Crystal  Symmetry  Theory  Electric field gradient V$_{zz}$ at Mn [×10²¹ V/m²]  EFG asymmetry parameter η at the Mn site  abs(C$_{Q}$) for Mn [MHz]  Highest NQR transition frequency for Mn [MHz]  Electric field gradient V$_{zz}$ at Mo [×10²¹ V/m²]  EFG asymmetry parameter η at the Mo site
Mn2MoAl  P4/mmm  r2SCAN  -0.86  0.00  6.86  2.06  3.82  0.00